Calculations on Ge9Si (space group R3m, no. 160) (+2% uniaxial strain along [11-20]) with Tersoff (force field) yield a total energy per atom referenced to zero strain of 3.913 meV per atom and a σ (uniaxial, tension positive) of 2.801 GPa.
Calculations on MgZn2In2O6 (space group R3m, no. 160) (+2.4% biaxial strain in the (0001) plane, other dimensions held) with GGA-PBEsol yield a total energy per atom referenced to zero strain of 14.55 meV per atom and an average in-plane normal stress (+ tensile, − compressive) of 7.505 GPa.
Calculations on Ti3W3C5 (space group Cm, no. 8) (+2.4% biaxial strain in the (001) plane) with PET-OMat-S (machine-learned potential) yield a total energy per atom referenced to zero strain of 17.07 meV per atom and an average in-plane normal stress (+ tensile, − compressive) of 10.10 GPa.
With LDA, we obtain for In2GaAlSb4 (space group Pmm2, no. 25) (+2% uniaxial strain along [010]) a total energy per atom referenced to zero strain of 2.526 meV per atom and a σ (uniaxial, tension positive) of 1.304 GPa.
Calculations on wurtzite AlAs (space group P63mc) (-3% biaxial strain in the (10-10) plane) with MS2 yield a total energy per atom referenced to zero strain of 21.48 meV per atom and an average in-plane normal stress (+ tensile, − compressive) of -5.028 GPa.
With GGA-PBE, we obtain for In5Ga3O12 (space group P1, no. 1) (+1% biaxial strain in the (001) plane) a total energy per atom referenced to zero strain of 1.455 meV per atom and an average in-plane normal stress (+ tensile, − compressive) of 2.219 GPa.
Calculations on Ta4Ru2N3 (space group C2/m) (+1.5% biaxial strain in the (001) plane, other dimensions held) with MACE-MPA-0 (machine-learned potential) yield a total energy per atom referenced to zero strain of 8.889 meV per atom and an average in-plane normal stress (+ tensile, − compressive) of 7.185 GPa.
With r²SCAN, we obtain for NbWSi4 (space group Amm2, no. 38) (+1.2% biaxial strain in the (010) plane) (remark: doubtful) a total energy per atom referenced to zero strain of 4.235 meV per atom.
Calculations on GaAl5P3Sb3 (space group Cm, no. 8) (-1% uniaxial strain along [010]) with LDA yield a total energy per atom referenced to zero strain of 0.732 meV per atom and a σ (uniaxial, tension positive) of -0.958 GPa.
Calculations on LaLuO3 (space group P3m1) (-1% uniaxial strain along [0001]) with SevenNet-l3i5 (machine-learned potential) yield a total energy per atom referenced to zero strain of 0.487 meV per atom and a σ (uniaxial, tension positive) of -1.057 GPa.
Calculations on anatase TiO2 (space group I41/amd) (-3% biaxial strain in the (110) plane) with GFN1-xTB (tight binding) yield a total energy per atom referenced to zero strain of 13.18 meV per atom and an average in-plane normal stress (+ tensile, − compressive) of -7.150 GPa.
With GGA-PBE, we obtain for Ag2TaNbO6 (space group R3, no. 146) (-2% biaxial strain in the (0001) plane) a total energy per atom referenced to zero strain of 7.577 meV per atom and an average in-plane normal stress (+ tensile, − compressive) of -4.764 GPa.
Calculations on c-boron nitride (+2% biaxial strain in the (001) plane) with MACE-MPA-0 (machine-learned potential) yield a total energy per atom referenced to zero strain of 11.99 meV per atom and an average in-plane normal stress (+ tensile, − compressive) of 16.05 GPa.
With GGA-PBE, we obtain for MgScAlO4 (space group R3m, no. 160) (-1.6% uniaxial strain along [11-20]) a total energy per atom referenced to zero strain of 1.774 meV per atom and a σ (uniaxial, tension positive) of -3.211 GPa.
With SevenNet-0 (machine-learned potential), we obtain for silica (space group C2, no. 5) (+2.4% shear strain between [100] and [010]) a total energy per atom referenced to zero strain of 0.468 meV per atom and a shear component of the stress tensor of 0.362 GPa.
With Stillinger-Weber (force field), we obtain for wurtzite GaN (space group P63mc) (+1.5% shear strain between [1-100] and [0001]) a total energy per atom referenced to zero strain of 0.783 meV per atom and a shear component of the stress tensor of 1.454 GPa.
With MACE-MPA-0 (machine-learned potential), we obtain for Hf2NbTi5Si8 (space group Pmm2, no. 25) (+2.4% biaxial strain in the (010) plane, other dimensions held) a total energy per atom referenced to zero strain of 13.32 meV per atom and an average in-plane normal stress (+ tensile, − compressive) of 5.464 GPa.
With GGA-PBEsol, we obtain for Ga2ScInO6 (space group R3) (-3% biaxial strain in the (0001) plane) a total energy per atom referenced to zero strain of 24.53 meV per atom and an average in-plane normal stress (+ tensile, − compressive) of -12.38 GPa.
Calculations on Nb3AsP2 (space group C2, no. 5) (+1.6% biaxial strain in the (001) plane) with r²SCAN yield a total energy per atom referenced to zero strain of 10.12 meV per atom and an average in-plane normal stress (+ tensile, − compressive) of 6.179 GPa.
With GGA-PBEsol, we obtain for MgZn2Te3 (space group P3m1) (-0.8% biaxial strain in the (11-20) plane) a total energy per atom referenced to zero strain of 1.023 meV per atom and an average in-plane normal stress (+ tensile, − compressive) of -0.635 GPa.
Calculations on Ga3AlAs4 (space group Pm, no. 6) (+3% shear strain between [001] and [100]) with GGA-PBE yield a total energy per atom referenced to zero strain of 2.142 meV per atom and a shear component of the stress tensor of 0.955 GPa.
With GGA-PBEsol, we obtain for Cu6TaNbTe8 (space group P-42m) (-1.6% biaxial strain in the (110) plane) a total energy per atom referenced to zero strain of 3.260 meV per atom and an average in-plane normal stress (+ tensile, − compressive) of -1.281 GPa.
Calculations on Cu2InGaSe4 (space group I-4, no. 82) (+3% biaxial strain in the (100) plane, other dimensions held) with GGA-PBE yield a total energy per atom referenced to zero strain of 15.27 meV per atom and an average in-plane normal stress (+ tensile, − compressive) of 3.047 GPa.
With SevenNet-l3i5 (machine-learned potential), we obtain for LiBiCr4O8 (space group I-4m2, no. 119) (+2.4% uniaxial strain along [100]) (remark: doubtful) a total energy per atom referenced to zero strain of 1.849 meV per atom and a σ (uniaxial, tension positive) of 2.075 GPa.